transition-state theory with Eckart tunneling on ωB97M-V//ωB97X-D3(BJ) run on gas-phase reaction HfCp2Cl2 + Si(OH)(CH3)(OSiH3)2 → Hf(OSi(CH3)(OSiH3)2)CpCl2 + CpH, second reactant: a molecular model of a silanol beside a methyl; surface modeled: a low-k organosilicate (remark: not checked against measurements) finished: log10 of the rate constant in cm³ molecule⁻¹ s⁻¹ (100 °C, high-pressure limit) = -23.7, log10 of the rate constant in cm³ molecule⁻¹ s⁻¹ (200 °C, high-pressure limit) = -22.5, log10 of the rate constant in cm³ molecule⁻¹ s⁻¹ (300 °C, high-pressure limit) = -21.6, log10 of the rate constant in cm³ molecule⁻¹ s⁻¹ (400 °C, high-pressure limit) = -21.0
PBE0-D3(BJ)//ωB97X-D3(BJ) run on the gas-phase dissociation GeH(OMe) → GeH + OCH3 (remark: not checked against measurements) finished: bond dissociation energy at 0 K = 3.61 eV
r²SCAN ΔSCF on r²SCAN+rVV10 geometries run on amorphous SiO2 with 4.1 OH per nm², C atom (in a molecule with no bond to the surface; bonded to 3 F and C) of intact adsorbed CF3COOH, coverage 0.69 per nm² (remark: not checked against measurements; one small patch, and a learned potential made the glass; the surface is metastable, as it has a lower form) finished: core-level C 1s binding-energy shift (relative to C bonded to 3 F and C in gaseous CF3COOH) = -0.87 eV, initial-state part of the C 1s shift (relative to C bonded to 3 F and C in gaseous CF3COOH) = -0.01 eV, final-state (screening) part of the C 1s shift (relative to C bonded to 3 F and C in gaseous CF3COOH) = -0.86 eV
r2SCAN run on Ge:In (Fd-3m, [In] = 6.8×10²⁰ cm⁻³, 1.56% of Ge sites), periodic neutral impurities, r2SCAN lattice of the undoped host (remark: not checked against measurements) finished: calculated change in the band gap from the dopants' lattice strain alone = -0.026 eV
PBEsol run on silicon, H_i, in the lowest-energy configuration along its migration path (remark: the same calculation in r2SCAN missed its lab check) finished: lowest principal value of the elastic dipole (positive if it expands the crystal) (charge -1, Fermi level at the valence band top) = -1.7 eV, middle principal value of the elastic dipole (positive if it expands the crystal) (charge -1, Fermi level at the valence band top) = 0.1 eV, highest principal value of the elastic dipole (positive if it expands the crystal) (charge -1, Fermi level at the valence band top) = 0.1 eV
r²SCAN on r²SCAN+rVV10 geometries run on clean monoclinic HfO2(001) surface, surface Hf atom (bonded to 5 O, and to S of the adsorbate; 0.8 Å below the adsorbate-free surface's top heavy atom) beside intact adsorbed EtSH, coverage 0.95 × 10¹⁴ cm⁻² (remark: the surface is metastable, as it has a lower form; at best metastable, as a reacted form is lower) finished: Bader charge of Hf (ground state) = 2.57 e, Bader charge of Hf (with the core hole, counting its charge) = 2.66 e
HSE06 on r²SCAN geometries run on amorphous In-Ga-Zn oxide (In:Ga:Zn = 2:1:1), In atom (bonded to 5 O at 2.09 to 2.28 Å), defect-free, quenched sample 4 (remark: such values missed their lab check, which had only other elements; a learned potential made the glass) finished: quadrupole coupling C_Q of ¹¹⁵In = 220 MHz
rev-vdW-DF2 run on AlFI on Al/Ni-terminated NiAl(110) finished: net Bader charge on the adsorbate = 0.16 e, work function change on adsorption (one adsorbate per 0.94 nm²) = 0.27 eV, highest harmonic wavenumber of the adsorbate = 536 cm-1
r²SCAN+rVV10 run on perovskite SrTiO3 with 1 Mg_Ti and 2 Nb_Ti substitutions in 8 formula units, energetically preferred among sampled configurations, mechanically free, P1 structure (remark: not checked against measurements; its symmetry isn't settled) finished: mean bond length of Ti = 1.951 Å, shortest bond of Ti = 1.847 Å, effective coordination number of Ti = 5.8, largest displacement of Ti from its ideal site = 0.11 Å, largest displacement of O from its ideal site = 0.33 Å
transition-state theory on r²SCAN+rVV10 run on otherwise adsorbate-free Ge(001)-(2×1), reaction SiH2Cl* → SiHCl* + H* (decomposition of an adsorbed fragment; the group's H moves to a surface Ge atom that is bonded to its site, and its Si atom bonds to a surface Ge atom that is bonded to its site) at neighbouring atoms of two dimers in one row (Ge-SiH2Cl and Ge-Cl), cell cross-section 2.56 nm² parallel to the surface (remark: this method missed its lab check on barriers; a state with two lone dangling bonds may have a lower, spin-polarized form) finished: log10 of the rate constant of crossing the barrier in s⁻¹ (from the start of the path, 300 °C) = 6.7, log10 of the rate constant of crossing the barrier in s⁻¹ (from the start of the path, 400 °C) = 7.6, log10 of the rate constant of crossing the barrier in s⁻¹ (from the start of the path, 500 °C) = 8.3
scalar-relativistic LDA run on an isolated pair of neutral He and Cr atoms, lowest electronic state found, head-on collision, by centre-of-mass energy (remark: not checked against measurements) finished: distance of closest approach (at 1000 eV) = 0.2154 Å, distance of closest approach (at 3000 eV) = 0.1132 Å
r²SCAN with half a core hole run on amorphous In-Ga-O with In:Ga = 1:1, O atom (neighbours Ga at 1.86 Å (which has 4 O), Ga at 1.90 Å (4 O), Ga at 1.92 Å (4 O); 2.61 Å from the defect) at an O vacancy (charge 0; the missing O was bonded to 2 In and 1 Ga; nearest metals In at 1.6 Å, In at 1.8 Å, Ga at 2.2 Å, Ga at 3.6 Å and Ga at 3.7 Å), 1 eV broadening, energies calibrated against the measured ZnO peak (remark: not checked against measurements; a learned potential made the glass) finished: peak cross-section of the O K-edge absorption (1st of 2 peaks) = 1.44 Mb, peak cross-section of the O K-edge absorption (2nd of 2 peaks) = 0.52 Mb